DFT results

| formula | symmetry | functional | result |
|---|---|---|---|
| intermetallic Ca2NiPt4Ga3 | P-4m2 | DFT (r2SCAN) | Ni NQCC (absolute value) 4.61 MHz; max. NQR freq. (Ni) 2.30 MHz |
| Al2Ba3O16P4 | P-1 | DFT (r2SCAN) | first-neighbor distance r(P–O) 1.50 Å; first-neighbor distance r(Al–O) 1.74 Å; first-neighbor distance r(Ba–O) 2.64 Å |